* Ag2AuSn (space group I-4m2, no. 119), In incorporated on the Ag sublattice (InAg) (site 1 of 2), sublattice concentration 1/16: DFT-r2SCAN (remark: doubtful) substitution energy E_sub 0.61 eV
* Ir2PdY3 (space group C2/m, no. 12), Cd incorporated on the Pd sublattice (CdPd), sublattice concentration 1/4: TM (remark: doubtful: it includes the strain energy of another functional's geometry) substitution energy E_sub 1.17 eV
* ordered InP0.75As0.25 (space group P3m1, no. 156), S incorporated on the As sublattice (SAs) (site 1 of 2), sublattice concentration 1/6: r²SCAN+D4 substitution energy E_sub 0.12 eV
* 1T-vanadium disulfide, Sc incorporated on the vanadium sublattice (Sc(V)), sublattice concentration 1/9: DFT (LDA) (remark: doubtful: it includes the strain energy of another functional's geometry) substitution energy E_sub -1.25 eV
* B2 InRh, Nb incorporated on the Rh sublattice (NbRh), sublattice concentration 1/16: DFT-HSE06 substitution energy E_sub 2.42 eV
* N2ScY (space group C2, no. 5), C incorporated on the N sublattice (CN) (site 1 of 3), sublattice concentration 1/24: SCAN+rVV10 (remark: doubtful: it includes the strain energy of another functional's geometry) substitution energy E_sub 4.42 eV
* rock-salt tin monoselenide (space group Fm-3m, no. 225), Rh incorporated on the Sn sublattice (RhSn), sublattice concentration 1/27: DFT-r2SCAN substitution energy E_sub 1.47 eV
* Sc5Se5Te (space group P-1, no. 2), Br incorporated on the Se sublattice (BrSe) (site 3 of 3), sublattice concentration 1/15: PET-OMat-S (machine-learned potential) substitution energy E_sub 0.62 eV